| Compound | Theory | Remark | Result |
|---|---|---|---|
| the gas-phase protolysis WOCl4 + HBr → WOBrCl3 + HCl | CCSD(T)//ωB97X-D3(BJ) | the same calculation in ωB97M-V missed its lab check on transition metals' reaction enthalpies | reaction enthalpy at 298 K -2.5 kJ/mol |
| the gas-phase ligand exchange AlF3 + Ga(CH3)3 → Al(CH3)F2 + Ga(CH3)2F | PBE0-D3(BJ)//ωB97X-D3(BJ) | not checked against measurements | reaction enthalpy at 298 K 28.9 kJ/mol |
| the gas-phase protolysis RhCl(CO)2 + CH3C(O)OH → Rh(CH3C(O)O)(CO)2 + HCl | ωB97M-V//ωB97X-D3(BJ) | this method missed its lab check on transition metals' reaction enthalpies | reaction enthalpy at 298 K -40.0 kJ/mol; Gibbs energy of reaction at 100 °C and 1 bar -22.7 kJ/mol; Gibbs energy of reaction at 200 °C and 1 bar -18.0 kJ/mol; Gibbs energy of reaction at 300 °C and 1 bar -13.3 kJ/mol; Gibbs energy of reaction at 400 °C and 1 bar -8.7 kJ/mol |
| the gas-phase ligand exchange Nb(CH3O)5 + SiH3N(CH3)2 → Nb(N(CH3)2)(CH3O)4 + SiH3OCH3 | ωB97M-V//ωB97X-D3(BJ) | not checked against measurements | reaction enthalpy at 298 K 6.3 kJ/mol; Gibbs energy of reaction at 100 °C and 1 bar 9.6 kJ/mol; Gibbs energy of reaction at 200 °C and 1 bar 10.7 kJ/mol; Gibbs energy of reaction at 300 °C and 1 bar 11.9 kJ/mol; Gibbs energy of reaction at 400 °C and 1 bar 13.0 kJ/mol |
| ReF₆ + SiH₂Cl₂ → ReHF₅ + SiHCl₂F (gas-phase ligand exchange) | PBE0-D3(BJ)//ωB97X-D3(BJ) | not checked against measurements; strong spin-orbit coupling is left out | reaction enthalpy at 298 K -53.0 kJ/mol |
| the gas-phase protolysis Ti(CH3)Cl3 + HCOOH → Ti(HCOO)Cl3 + CH4 | ωB97M-V//ωB97X-D3(BJ) | this method missed its lab check on transition metals' reaction enthalpies | reaction enthalpy at 298 K -130.0 kJ/mol; Gibbs energy of reaction at 100 °C and 1 bar -117.9 kJ/mol; Gibbs energy of reaction at 200 °C and 1 bar -114.2 kJ/mol; Gibbs energy of reaction at 300 °C and 1 bar -110.3 kJ/mol; Gibbs energy of reaction at 400 °C and 1 bar -106.2 kJ/mol |
| gas-phase protolysis TaH3Cp2 + HBr → TaH2Cp2Br + H2 | PBE0-D3(BJ)//ωB97X-D3(BJ) | the same calculation in ωB97M-V missed its lab check on transition metals' reaction enthalpies | reaction enthalpy at 298 K -86.8 kJ/mol |
| oxidative addition reaction RhH(CO)₃ + PH₃ → RhH₂(PH₂)(CO)₃ in the gas phase | PW6B95-D3(BJ)//ωB97X-D3(BJ) | the same calculation in ωB97M-V missed its lab check on transition metals' reaction enthalpies | reaction enthalpy at 298 K -5.0 kJ/mol |